Calculated properties

orthorhombic Ca1 O3 Zr1 in Amm2 (on the lattice of PbZrO3) was studied in DFT-PBEsol, where its theoretical minimum vertical band gap equals 3.933 eV.
Within PET-OMat-S (machine-learned potential), tetragonal Cu1 Ni2 Sb1 in P4/mmm (remark: without LO-TO splitting) is found to have a maximum zone-center phonon frequency (no LO-TO splitting) of 218 1/cm.
Within DFT (LDA), tetragonal Cr1 F2 O1 in P4/mmm (remark: not the ground state) is found to have a B$_0$ of 157 GPa.
Within GW (G0W0@r2SCAN), Sn3Si3N8 in C2 (+1% uniaxial strain along [001]) is found to have a theoretical minimum vertical band gap of 3.028 eV.
Within r2SCAN+SOC, tetragonal Al4 Ni3 Ru1 in P4/mmm is found to have a theoretical E$_g$ of 0.00 eV.
Zn2STe in R3m was studied in SevenNet-l3i5 (machine-learned potential), where its atomic volume equals 25.0 Å3/atom.
Within DFT-PBEsol, tetragonal Cu1 Pd5 Ti2 in I4/mmm is found to have an E$_{form}$ of -0.54 eV/atom.
trigonal S in P3$_2$21 was studied in OFR2, where its hole eff. mass (directional harmonic avg.) equals 1.806 m0.